Computed values

Crystal; Symmetry; Theory; Real part of the dielectric constant at a wavelength of 633 nm; Imaginary relative permittivity (2nk) at 633 nm
Sc₆IrAs₂; P6̄2m, no. 189; r2SCAN; -1.3; 13
CaPt₄Bi; F4̄3m, no. 216; r2SCAN; -8.3; 18
MgRh2Ga5; Immm; r2SCAN; -3.6; 21
Ni₈Ge₂As; Immm, no. 71; r2SCAN; -7.7; 16